Computed values

* amorphous InGaZnO4, Ga atom (with a share of the trapped electrons; neighbours O at 1.88, 1.89 and 1.91 Å; nearest metal In at 2.79 Å; 3.29 Å from the defect) at interstitial H (charge -1; as a hydroxyl; nearest metals Ga at 2.6 Å, Zn at 2.6 Å, Zn at 2.8 Å, In at 2.9 Å and In at 3.1 Å): DFT-r2SCAN (remark: such values missed their lab check; a learned potential made the glass; metals trap two of the electrons, and in HSE06 such forms are almost never as stable as charge +1) gallium-71 quadrupolar coupling C_Q -17.8 MHz, asymmetry parameter of the nuclear quadrupole interaction 0.71